Calculated properties

formula; system; method; remark; result
pyridine adsorbed on Ge(100)-(2×1), with one OH and one H on each dimer, and every OH on the same side of the row; adsorbed as the whole molecule, 0.78 per square nanometre; r²SCAN+rVV10; -; shortest hydrogen bond (O-H···N, from the surface's H to the acceptor) 1.73 Å
HNMe2 adsorbed on hydroxylated wurtzite ZnO(10-10), with 3.0 terminal OH, 3.0 bridging OH and 3.0 H2O per nm²; coverage 0.75 per nm², intact; r²SCAN+rVV10; -; "shortest hydrogen bond (O-H···N, from the surface's H to the acceptor) 1.49 Å; largest change in N-H bond length on adsorption 0.016 Å; largest change in C-N bond length on adsorption 0.011 Å"
HBr over fluorinated rutile TiO2(110) bearing F at 5.2 nm⁻² in terminal and 5.2 nm⁻² in bridging sites; adsorbed as the whole molecule, 0.87 per square nanometre; r²SCAN+rVV10; the surface is metastable, as it has a lower form; "shortest hydrogen bond (Br-H···F, from the adsorbate's H to the acceptor) 2.19 Å; largest change in Br-H bond length on adsorption 0.004 Å"
1-methoxy-2-methyl-2-propanol adsorbed on α-cristobalite SiO2(101) with 4.9 single silanols per nm²; adsorbed as the whole molecule, 0.61 per square nanometre; r²SCAN+rVV10; -; "shortest hydrogen bond (O-H···O, from the surface's H to the acceptor) 1.72 Å; largest change in C-O bond length on adsorption 0.012 Å; largest change in O-H bond length on adsorption 0.011 Å"
NH3 adsorbate on a hydroxylated α-Al2O3(0001) surface with a bridging OH coverage of 15.3 per nm²; adsorbed as the whole molecule, 0.73 per square nanometre; r²SCAN+rVV10; -; "shortest hydrogen bond (O-H···N, from the surface's H to the acceptor) 1.80 Å; largest change in N-H bond length on adsorption 0.003 Å"
HexSH adsorbed on β-Si3N4(0001) with 6.0 F and 6.0 NH per nm²; adsorbed as the whole molecule, 0.67 per square nanometre; r²SCAN+rVV10; -; shortest hydrogen bond (N-H···S, from the surface's H to the acceptor) 2.61 Å
CoCp(CO)2 adsorbed on hydroxylated rutile SnO2(110), with 4.7 terminal OH and 4.7 bridging OH per nm²; adsorbed as the whole molecule, 0.78 per square nanometre; r²SCAN+rVV10; the gap nearly closes, so it's sensitive to the cell and method; "shortest hydrogen bond (O-H···O, from the surface's H to the acceptor) 2.05 Å; largest change in Co-C bond length on adsorption 0.016 Å"
NH3 adsorbed on hydroxylated MgO(111), with 13.1 bridging OH per nm²; coverage 1.09 per nm², intact; r²SCAN+rVV10; -; "shortest hydrogen bond (N-H···O, from the adsorbate's H to the acceptor) 2.17 Å; largest change in N-H bond length on adsorption 0.008 Å"
EtSH adsorbed on TiN(111), with a full layer of O in the places of the next N, and H on one O in three; adsorbed as the whole molecule, 1.08 per square nanometre; r²SCAN+rVV10; an idealized termination; shortest hydrogen bond (O-H···S, from the surface's H to the acceptor) 2.21 Å
H2S on an AlN(10-10) slab terminated by one NH2 per top Al atom and one H per top N atom; adsorbed as the whole molecule, 1.08 per square nanometre; r²SCAN+rVV10; at best metastable, as a reacted form is lower in r2SCAN+rVV10; "shortest hydrogen bond (S-H···N, from the adsorbate's H to the acceptor) 2.10 Å; largest change in S-H bond length on adsorption 0.025 Å"
SiMe2Cl2 adsorbed on Si(100)-(2×1), with one OH and one H on each dimer, and every OH on the same side of the row; coverage 0.85 per nm², intact; r²SCAN+rVV10; -; "shortest hydrogen bond (O-H···Cl, from the surface's H to the acceptor) 2.24 Å; largest change in Si-Cl bond length on adsorption 0.031 Å"
PhSH adsorbed on 4H-SiC(0001), with one OH on each top Si atom; coverage 1.02 per nm², intact; r²SCAN+rVV10; an idealized termination; shortest hydrogen bond (O-H···S, from the surface's H to the acceptor) 2.50 Å
acetic acid adsorbed on GaN(0001), with OH on three in four of the top Ga atoms and H2O on the rest; adsorbed as the whole molecule, 0.95 per square nanometre; r²SCAN+rVV10; "the slab has an unscreened polarization field; the surface is metastable, as it has a lower form"; "shortest hydrogen bond (O-H···O, from the adsorbate's H to the acceptor) 1.50 Å; largest change in O-H bond length on adsorption 0.058 Å; largest change in C-O bond length on adsorption -0.027 Å; largest change in C-H bond length on adsorption 0.007 Å"